Calculated properties

| compound | symmetry | case | functional | remark | result |
|---|---|---|---|---|---|
| cubic Pt3S4 | Fd-3m | on the lattice of Ni3S4 | DFT-PBEsol | - | mean distance to the closest neighbouring atom 2.176 angstrom; average distance from the Pt site to the atoms in its nearest-neighbour shell 2.227 angstrom |
| orthorhombic KNa2Se3 | Amm2 | on the lattice of Na2KS3 | DFT-PBE | - | mean distance to the closest neighbouring atom 2.723 angstrom; average distance from the Se site to the atoms in its nearest-neighbour shell 2.442 angstrom |
| tetragonal B7N6P | I-4m2 | +2.25% biaxial strain in the (001) plane, other dimensions held | DFT-PBEsol | - | mean distance to the closest neighbouring atom 1.630 angstrom; minimum first-shell distance around B 1.608 angstrom; first-shell B bond distance (max.) 1.615 angstrom |
| rhombohedral ZnCdLi2P2 | R3m | -4.5% uniaxial strain along [1-100], other dimensions held | DFT-PBE | - | mean distance to the closest neighbouring atom 2.481 angstrom; minimum first-shell distance around Li 2.459 angstrom; first-shell Li bond distance (max.) 2.953 angstrom |
| rock-salt titanium(III) nitride | - | +2% biaxial strain in the (001) plane, other dimensions held | DFT-PBEsol | - | mean distance to the closest neighbouring atom 2.103 angstrom; minimum first-shell distance around N 2.103 angstrom; first-shell N bond distance (max.) 2.145 angstrom |
| SnGe2Si | Cm | +3% uniaxial strain along [100], other dimensions held | DFT-PBE | - | mean distance to the closest neighbouring atom 2.533 angstrom; minimum first-shell distance around Si 2.480 angstrom; first-shell Si bond distance (max.) 2.663 angstrom |
| orthorhombic ordered In0.5Al0.5Sb | Amm2 | +3% shear strain between [100] and [010] | DFT (r2SCAN) | - | mean distance to the closest neighbouring atom 2.858 angstrom; minimum first-shell distance around In 2.874 angstrom; first-shell In bond distance (max.) 3.299 angstrom |
| defect chalcopyrite cadmium gallium telluride | - | +1.5% uniaxial strain along [001], other dimensions held | DFT-PBE | - | mean distance to the closest neighbouring atom 2.708 angstrom; minimum first-shell distance around Cd 2.874 angstrom; first-shell Cd bond distance (max.) 2.874 angstrom |
| cubic SnTiPbBaO6 | F-43m | +2.4% uniaxial strain along [001], other dimensions held | DFT-PBE | - | mean distance to the closest neighbouring atom 2.185 angstrom; minimum first-shell distance around O 1.983 angstrom; first-shell O bond distance (max.) 2.133 angstrom |
| ordered Hf0.5Zr0.5S2 | - | two-dimensional (2D) nanosheet, +3% biaxial strain in its plane | DFT-PBEsol | - | mean distance to the closest neighbouring atom 2.559 angstrom; thickness t measured between outermost atomic centres 2.787 angstrom; minimum first-shell distance around Zr 2.571 angstrom; first-shell Zr bond distance (max.) 2.575 angstrom |
| Ga2Bi2SeTe2S3 | - | two-dimensional (2D) nanosheet | DFT-PBE | - | mean distance to the closest neighbouring atom 2.643 angstrom; thickness t measured between outermost atomic centres 7.050 angstrom; unit-cell parameter a 3.877 angstrom; length of lattice vector b 7.123 angstrom; average distance from the Ga site to the atoms in its nearest-neighbour shell 2.673 angstrom |
| trigonal Al6PAs5 | P3m1 | on the lattice of Ga6PAs5 | DFT (LDA) | - | mean distance to the closest neighbouring atom 2.404 angstrom; average distance from the Al site to its 4 nearest neighbors 2.413 angstrom |
| monoclinic AlIn6As7 | Cm | +1.6% uniaxial strain along [100], other dimensions held | DFT (r2SCAN) | - | mean distance to the closest neighbouring atom 2.602 angstrom; minimum first-shell distance around In 2.642 angstrom; first-shell In bond distance (max.) 2.675 angstrom |
| trigonal ordered AlAs0.5Sb0.5 | P3m1 | +2% uniaxial strain along [1-100], other dimensions held | DFT (LDA) | - | mean distance to the closest neighbouring atom 2.528 angstrom; minimum first-shell distance around As 2.467 angstrom; first-shell As bond distance (max.) 2.542 angstrom |
| rhombohedral Pt3FeZr2 | R-3m | +1.8% shear strain between [0001] and [1-100] | DFT-PBEsol | - | mean distance to the closest neighbouring atom 2.671 angstrom; minimum first-shell distance around Zr 2.933 angstrom; first-shell Zr bond distance (max.) 3.192 angstrom |
| trigonal Co8RhRu | P3m1 | +2% uniaxial strain along [11-20], other dimensions held | DFT-PBE | - | mean distance to the closest neighbouring atom 2.498 angstrom; minimum first-shell distance around Rh 2.584 angstrom; first-shell Rh bond distance (max.) 2.622 angstrom |
| HfZr3O8 | Immm | on the lattice of HfTi3O8 | DFT-PBE | - | mean distance to the closest neighbouring atom 2.003 angstrom; average distance from the Zr site to its 6 nearest neighbors 2.013 angstrom |
| FeSb | Cmcm | +1% biaxial strain in the (001) plane, other dimensions held | DFT-PBEsol | - | mean distance to the closest neighbouring atom 2.552 angstrom; minimum first-shell distance around Fe 2.489 angstrom; first-shell Fe bond distance (max.) 2.618 angstrom |
| wurtzite ZnO | P63mc | on the lattice of MgO | DFT-PBEsol | - | mean distance to the closest neighbouring atom 1.977 angstrom; average distance from the Zn site to its 4 nearest neighbors 1.979 angstrom |
| orthorhombic PbCsBr2I | Amm2 | +3% uniaxial strain along [100], other dimensions held | DFT-PBEsol | - | mean distance to the closest neighbouring atom 3.146 angstrom; minimum first-shell distance around I 3.133 angstrom; first-shell I bond distance (max.) 3.178 angstrom |
| rhombohedral Ba10N5ClBr4 | R-3m | +2.25% uniaxial strain along [11-20], other dimensions held | DFT-PBEsol | - | mean distance to the closest neighbouring atom 2.933 angstrom; minimum first-shell distance around N 2.775 angstrom; first-shell N bond distance (max.) 2.827 angstrom |
| Sr2CaTi3O9 | Cmmm | +2% uniaxial strain along [010], other dimensions held | DFT (LDA) | - | mean distance to the closest neighbouring atom 2.089 angstrom; minimum first-shell distance around Ca 2.718 angstrom; first-shell Ca bond distance (max.) 2.738 angstrom |
| stishovite (silicon(IV) oxide) | P42/mnm | -3.6% uniaxial strain along [110], other dimensions held | DFT-PBEsol | - | mean distance to the closest neighbouring atom 1.752 angstrom; minimum first-shell distance around Si 1.741 angstrom; first-shell Si bond distance (max.) 1.806 angstrom |
| trigonal AlGaB2N4 | P3m1 | -4.5% biaxial strain in the (0001) plane, other dimensions held | DFT-PBEsol | - | mean distance to the closest neighbouring atom 1.645 angstrom; minimum first-shell distance around Al 1.758 angstrom; first-shell Al bond distance (max.) 1.864 angstrom |
| SbBiN2O | Cc | +1.8% shear strain between [010] and [001] | DFT-PBEsol | - | mean distance to the closest neighbouring atom 2.112 angstrom; minimum first-shell distance around N 2.097 angstrom; first-shell N bond distance (max.) 2.433 angstrom |
| orthorhombic Al5Ta3 | Pmmm | +2% biaxial strain in the (001) plane, other dimensions held | DFT-PBE | - | mean distance to the closest neighbouring atom 2.807 angstrom; minimum first-shell distance around Al 2.772 angstrom; first-shell Al bond distance (max.) 3.035 angstrom |
| rhombohedral ordered Zr0.4Hf0.6 | R-3m | on the lattice of Zr2Ti3 | DFT-PBEsol | - | mean distance to the closest neighbouring atom 2.871 angstrom; average distance from the Hf site to its 14 nearest neighbors 3.082 angstrom |
| tetragonal LiPtSb3 | I4mm | on the lattice of PtZnSb3 | PBE+D3(BJ) | doubtful | mean distance to the closest neighbouring atom 2.795 angstrom |
| MoNbS4 | - | two-dimensional (2D) nanosheet | DFT-PBEsol | - | mean distance to the closest neighbouring atom 2.410 angstrom; thickness t measured between outermost atomic centres 3.117 angstrom; unit-cell parameter a 3.233 angstrom; length of lattice vector b 5.603 angstrom; average distance from the S site to its 3 nearest neighbors 2.424 angstrom |
| TiIn3O6 | R3 | +3.6% uniaxial strain along [11-20], other dimensions held | DFT-PBEsol | - | mean distance to the closest neighbouring atom 2.066 angstrom; minimum first-shell distance around In 2.147 angstrom; first-shell In bond distance (max.) 2.439 angstrom |
| orthorhombic Ti2HfO6 | C222 | on the lattice of GeTi2O6 | DFT-PBE | - | mean distance to the closest neighbouring atom 1.794 angstrom; average distance from the Hf site to its 4 nearest neighbors 1.910 angstrom |
| rhombohedral Al2Hf5C3 | R-3m | -3.6% biaxial strain in the (0001) plane, other dimensions held | DFT-PBE | - | mean distance to the closest neighbouring atom 2.363 angstrom; minimum first-shell distance around C 2.189 angstrom; first-shell C bond distance (max.) 2.296 angstrom |